BaMo2O6 in C2/m by OFR2 -> electron effective mass 2.33 electron masses
stannite Ag2CdGeSe4 in I-42m by r2SCAN meta-GGA (remark: doubtful: the gap is so narrow that the bands may be inverted) -> electron effective mass 0.06 electron masses
Si2Te2I in P-1 by r2SCAN+D3(BJ) -> electron effective mass 0.85 electron masses
Ga1 In1 S1 Te1 in R3m, #160, freestanding sheet, 2-layer stack by HISS -> electron effective mass 0.20 electron masses
K1 Na1 Pd1 S2 in Cmc21, #36 by DFT (PBEsol) -> electron effective mass 0.70 electron masses
O10 P2 Ta1 V1 in P4mm, #99 by r2SCAN meta-GGA -> electron effective mass 1.85 electron masses
Ca1 Co1 H6 Li1 in F-43m, #216 by TASK -> electron effective mass 0.69 electron masses
Bi2Sb2S3Te3 in P2/m, sheet, 1 layer by rVV10 (remark: doubtful: the gap is so narrow that the bands may be inverted) -> electron effective mass 0.14 electron masses
silicon(IV) selenide (SiSe2) in P-4m2, #115, freestanding sheet, 3-layer stack by SCAN+rVV10 -> electron effective mass 0.25 electron masses
ZrS2 in R-3m by r2SCAN+D3(BJ) -> electron effective mass 0.58 electron masses
CdMgZn4O6 in Cm by DFT-LDA -> electron effective mass 0.14 electron masses
Rb2TeO2F4 in I4/m by DFT (PBEsol) -> electron effective mass 0.94 electron masses
MgGa2Se2Te2 in P1 by DFT-LDA -> electron effective mass 0.15 electron masses
orthorhombic tin(II) selenide in Pnma, #62, freestanding sheet, 2-layer stack by r2SCAN+rVV10 -> electron effective mass 0.18 electron masses
BaMg2PNO8 in P3 by r2SCAN meta-GGA -> electron effective mass 0.53 electron masses
ordered SnS0.25Se1.75 in Cm, #8, freestanding sheet, 1-layer-thick film by SCAN (remark: doubtful) -> electron effective mass 0.33 electron masses
Li2TeCl6 in P-31m, sheet, 3 layers by HSE06+D3 -> electron effective mass 0.96 electron masses
Hg1 Se2 Tl2 in Pbam, #55 by DFT (PBEsol) -> electron effective mass 0.28 electron masses
Br1 Co1 Se1 in C2/m, #12, freestanding sheet, 4-layer stack by HISS -> electron effective mass 0.45 electron masses
In3GaAl8As12 in Cm by PBEsol+D3(BJ) -> electron effective mass 0.08 electron masses
Ag1 Li2 S3 Se1 V1 in Cm, #8 by HSE06 hybrid DFT (remark: doubtful) -> electron effective mass 2.10 electron masses
Cl1 I2 Rh1 in C2/m, #12, freestanding sheet, 2-layer stack by HSE06+D3 -> electron effective mass 1.46 electron masses
Cu2 S3 Si1 Te1 Zn1 in Cm, #8 by DFT (PBEsol) -> electron effective mass 0.18 electron masses
O12 Se1 W3 in R-3, #148 by DFT (PBEsol) (remark: doubtful) -> electron effective mass 0.84 electron masses
barium silicofluoride (BaSiF6) in Fm-3m, #225 by DFT-LDA -> electron effective mass 0.61 electron masses
C3NH5Br in P-1, #2, freestanding sheet, 2-layer stack by HSE06+D3 (remark: doubtful) -> electron effective mass 2.16 electron masses
Ga1 In2 P2 Sb1 in Cm, #8 by r2SCAN meta-GGA -> electron effective mass 0.05 electron masses
ordered BaSe0.25Te0.75 in Cmmm, #65 by HSEsol (remark: doubtful) -> electron effective mass 0.37 electron masses
Cd1 Hg1 Se4 Zn2 in Pm, #6 by HSE12s -> electron effective mass 0.11 electron masses
KRb3Al4As4O2 in P1 by mBEEF -> electron effective mass 0.35 electron masses
ordered Sr0.5Ca1.5Si in Pmc21, #26 by r2SCAN meta-GGA -> electron effective mass 0.25 electron masses
Cl1 Cu1 Se1 Te1 in P21/c, #14 by DFT-LDA (remark: doubtful) -> electron effective mass 0.51 electron masses